Calculations on a neutral Cu vacancy (4-fold site) in CaCuO2 (space group Cmmm) (supercell size: 32 atoms) with LDA yield a DOS within ~0.4 eV of E_F of 0.297 states/eV per atom. Calculations on a neutral Sn interstitial in PtNi2Sn4 (space group R-3m) (28-atom cell) with r²SCAN+SOC yield a DOS within ~0.4 eV of E_F of 0.343 states/eV per atom. Calculations on a neutral Ca antisite on the La site in BaCa2LaNi (space group P4/mmm) (supercell size: 30 atoms) with r²SCAN yield a DOS within ~0.4 eV of E_F of 0.895 states/eV per atom. With r²SCAN+SOC, we obtain for I at the Se position in La4PtSeS2 (space group P2/m) (on 1 of 4 sublattice sites) a DOS within ~0.4 eV of E_F of 0.637 states/eV per atom.